bare W(110), reaction Mo(C6H6)2 → C12H11Mo* + H* (by C-H scission) at a full inhibitor layer of acetylacetone (enol) (bound by Hacac → C5H7O2* + ½ H2; 2.7 per nm²), less one molecule per cell,, 1.48 nm² cell, gas at 10 Pa by transition-state theory on r2SCAN+rVV10 (remark: not checked against measurements; a spectator ligand has slipped on or left its metal; other bonds change too; with estimated vibrations) → Arrhenius activation energy for reaction from the adsorbed state (250 °C) 0.48 eV, log10(A / s⁻¹) for the reaction from the adsorbed state at 250 °C 13.1, log10 of the surface reaction rate constant relative to the adsorbed state, k in s⁻¹, T = 250 °C 8.5, lg(k_rev/s⁻¹), T = 250 °C 3.6
bare Cu(111) slab, reaction Ru(EtCp)2 → C14H17Ru* + H* (by C-H scission; Ru(EtCp)2 = bis(ethylcyclopentadienyl)ruthenium) at a full inhibitor layer of butanethiol (bound by BuSH → C4H9S* + ½ H2; 6.1 per nm²), less one molecule per cell,, in-plane cell area 1.48 nm², pressure of the gas 10 Pa by transition-state theory on rev-vdW-DF2//r2SCAN+rVV10 (remark: not checked against measurements; an unconfirmed saddle; with estimated vibrations) → Arrhenius activation energy for reaction from the adsorbed state (250 °C) 2.41 eV, log10 of the surface reaction rate constant relative to the adsorbed state, k in s⁻¹, T = 250 °C -9.4, lg(k_rev/s⁻¹), T = 250 °C 7.8, log10 of the reactive uptake coefficient at 250 °C -22.1
bare Ru(0001), reaction HfCl4 → HfCl3* + Cl* at a full inhibitor layer of N,N-dimethylaniline (bound by PhNMe2 → C8H10N* + ½ H2; 1.9 per nm²), less one molecule per cell,, 1.57 nm² cell, gas at 10 Pa by transition-state theory on optB88-vdW//r2SCAN+rVV10 (remark: not checked against measurements; from a constrained structure, not a true saddle; with estimated vibrations) → Arrhenius activation energy for reaction from the adsorbed state (250 °C) 0.14 eV, log10 of the surface reaction rate constant relative to the adsorbed state, k in s⁻¹, T = 250 °C 11.8, lg(k_rev/s⁻¹), T = 250 °C 12.6, log10 of the site-normalized forward reaction rate in s⁻¹ at 250 °C, treating the reaction as irreversible 4.1
amorphous Al2O3 with 7.2 OH per 100 Å² of surface, reaction O-H* + MoCl5 → O-MoCl4* + HCl at a full inhibitor layer of pyrrole (bound by pyrrole + OH* → C4H4N* + H2O; 2.7 per nm²), in-plane cell area 1.11 nm², pressure of the gas 10 Pa by transition-state theory on rev-vdW-DF2//r2SCAN+rVV10 (remark: not checked against measurements; from a constrained structure, not a true saddle; one patch of a glass that a learned potential made; the slab has a lower form; the true top may be higher; with estimated vibrations) → Arrhenius activation energy for reaction from the adsorbed state (400 °C) 0.40 eV, log10 of the surface reaction rate constant relative to the adsorbed state, k in s⁻¹, T = 400 °C 10.2, log10 of the reactive uptake coefficient at 400 °C -0.7
amorphous SiO2 with 4.1 OH per nm², reaction [C2H3O2]* + Ru(tmm)(CO)3 → [C2H3O2]Ru(tmm)(CO)2* + CO (Ru(tmm)(CO)3 = tricarbonyl(trimethylenemethane)ruthenium) at a full inhibitor layer of acetic acid (bound by AcOH + OH* → C2H3O2* + H2O; 3.4 per nm²), 1.45 nm² cell, gas at 10 Pa by transition-state theory on optB88-vdW//r2SCAN+rVV10 (remark: not checked against measurements; an unconfirmed saddle; one patch of a glass that a learned potential made; the slab has a lower form; with estimated vibrations) → Arrhenius activation energy for reaction from the adsorbed state (250 °C) 1.75 eV, log10 of the surface reaction rate constant relative to the adsorbed state, k in s⁻¹, T = 250 °C -4.9, lg(k_rev/s⁻¹), T = 250 °C 7.8, log10 of the reactive uptake coefficient at 250 °C -15.9
amorphous Si3N4 with 4.3 NH2 and 4.3 NH per nm², reaction N-H* + PCl3 → N-PCl2* + HCl, 1.16 nm² cell, gas at 10 Pa by transition-state theory on r2SCAN+rVV10 (remark: this method missed its lab check on sticking probabilities; its edge-sharing tetrahedra may be unusually reactive; one patch of a glass that a learned potential made; the adsorbed molecule has a nearly broken bond; the slab has a lower form) → Arrhenius activation energy for reaction from the adsorbed state (250 °C) 0.37 eV, log10(A / s⁻¹) for the reaction from the adsorbed state at 250 °C 12.4, log10 of the surface reaction rate constant relative to the adsorbed state, k in s⁻¹, T = 250 °C 8.8
AlN(0001), with NH2 on three in four of the top Al atoms and NH3 on the rest, reaction Mo(C6H6)2 → Mo(C6H6)* + C6H6, 1.00 nm² cell, gas at 10 Pa by transition-state theory on rev-vdW-DF2//r2SCAN+rVV10 (remark: this method missed its lab check on sticking probabilities; a lower path may exist; an upper limit; from a constrained structure, not a true saddle; the polar slab has an unscreened field; with estimated vibrations) → Arrhenius activation energy for reaction from the adsorbed state (250 °C) 2.06 eV, log10 of the surface reaction rate constant relative to the adsorbed state, k in s⁻¹, T = 250 °C -7.9
amorphous HfO2 with 6.7 OH per nm², reaction [C6H13S]* + Hf(NMe2)4 → NMe2* + [C6H13S]Hf(NMe2)3 (Hf(NMe2)4 = tetrakis(dimethylamido)hafnium) at a full inhibitor layer of hexanethiol (bound by HexSH + OH* → C6H13S* + H2O; 4.2 per nm²), less one molecule per cell,, 1.19 nm² cell, gas at 10 Pa by transition-state theory on rev-vdW-DF2//r2SCAN+rVV10 (remark: not checked against measurements; from a constrained structure, not a true saddle; one patch of a glass that a learned potential made; the constraint may raise the top; with estimated vibrations) → Arrhenius activation energy for reaction from the adsorbed state (250 °C) 1.45 eV, log10 of the surface reaction rate constant relative to the adsorbed state, k in s⁻¹, T = 250 °C -4.4, log10 of the reactive uptake coefficient at 250 °C -17.9
amorphous Ta2O5 with 4.7 OH per 100 Å² of surface, reaction O-H* + HfCpCl3 → O-Hf(C5H5)Cl2* + HCl (HfCpCl3 = trichloro(cyclopentadienyl)hafnium), in-plane cell area 1.27 nm², pressure of the gas 10 Pa by transition-state theory on ωB97M-V//r2SCAN+rVV10 (remark: r2SCAN+rVV10 missed its lab check on sticking probabilities; includes a surface proton's move; one patch of a glass that a learned potential made; other bonds change too; the slab has a lower form; with estimated vibrations) → Arrhenius activation energy for reaction from the adsorbed state (250 °C) 0.90 eV, log10 of the surface reaction rate constant relative to the adsorbed state, k in s⁻¹, T = 250 °C 3.9
bare Mo(110) slab, reaction MoCl5 → MoCl5* (between the inhibitors) at a full inhibitor layer of butanal (bound by butanal → C4H7O* + ½ H2; 5.9 per nm²), in-plane cell area 1.54 nm², pressure of the gas 10 Pa by transition-state theory on rev-vdW-DF2//r2SCAN+rVV10 (remark: not checked against measurements; each molecule is taken to wait as the bound ion; from a constrained structure, not a true saddle; the adsorbed precursor is ionized, so this holds only at about one per cell; the inhibitors move aside, over an unknown barrier; the top may be a constrained point on the way into the layer; with estimated vibrations) → Arrhenius activation energy for reaction from the adsorbed state (400 °C) 1.28 eV, log10 of the surface reaction rate constant relative to the adsorbed state, k in s⁻¹, T = 400 °C 2.6, log10 of the site-normalized forward reaction rate in s⁻¹ at 400 °C, treating the reaction as irreversible -1.3
amorphous TiO2 with 4.1 OH per 100 Å² of surface, reaction O-H* + hexyne → O-(hexyne·H)* (hexyne = 3-hexyne), in-plane cell area 1.46 nm², pressure of the gas 10 Pa by transition-state theory on HSE06-D3(BJ)//r2SCAN+rVV10 (remark: r2SCAN+rVV10 missed its lab check on sticking probabilities; one patch of a glass that a learned potential made; the saddle may be that of another motion) → Arrhenius activation energy for reaction from the adsorbed state (250 °C) 1.09 eV, log10 of the surface reaction rate constant relative to the adsorbed state, k in s⁻¹, T = 250 °C 1.1, lg(k_rev/s⁻¹), T = 250 °C -0.1, log10 of the site-normalized forward reaction rate in s⁻¹ at 250 °C, treating the reaction as irreversible -2.2
pristine (100) surface of TiN, reaction MoO2Cl2 → MoO2Cl* + Cl* at a full inhibitor layer of 3-hexyne (bound by hexyne → C6H9* + ½ H2; 2.8 per nm²), less one molecule per cell,, in-plane cell area 1.78 nm², pressure of the gas 10 Pa by transition-state theory on rev-vdW-DF2//r2SCAN+rVV10 (remark: not checked against measurements; its electronic state is in doubt; with estimated vibrations) → Arrhenius activation energy for reaction from the adsorbed state (400 °C) 0.77 eV, log10 of the surface reaction rate constant relative to the adsorbed state, k in s⁻¹, T = 400 °C 7.4, lg(k_rev/s⁻¹), T = 400 °C 12.2, log10 of the site-normalized forward reaction rate in s⁻¹ at 400 °C, treating the reaction as irreversible 4.2
amorphous MoO3 with 4.1 OH per nm² (a model of molybdenum's native oxide), reaction OH* + Hacac → acac* + H2O (Hacac = acetylacetone (enol)), 1.46 nm² cell, gas at 10 Pa by transition-state theory on optB88-vdW//r2SCAN+rVV10 (remark: r2SCAN+rVV10 missed its lab check on sticking probabilities; a structure isn't fully relaxed; one patch of a glass that a learned potential made) → Arrhenius activation energy for reaction from the adsorbed state (250 °C) 0.38 eV, log10 of the surface reaction rate constant relative to the adsorbed state, k in s⁻¹, T = 250 °C 9.2
hydroxylated monoclinic ZrO2(-111), with 4.5 bridging OH per nm², reaction C4H10O3P* + H2O → BuPO3H2 + OH* at a full inhibitor layer of butylphosphonic acid (bound by BuPO3H2 + OH* → PC4H10O3* + H2O; 4.5 per nm²), 1.33 nm² cell, gas at 10 Pa by transition-state theory on rev-vdW-DF2//r2SCAN+rVV10 (remark: r2SCAN+rVV10 missed its lab check on layers' densities and losses; a higher saddle may lie on the way; the reference surface relaxed to a lower form) → Arrhenius activation energy for reaction from the adsorbed state (250 °C) 0.62 eV, log10 of the surface reaction rate constant relative to the adsorbed state, k in s⁻¹, T = 250 °C 6.0, log10 of the reactive uptake coefficient at 250 °C -11.0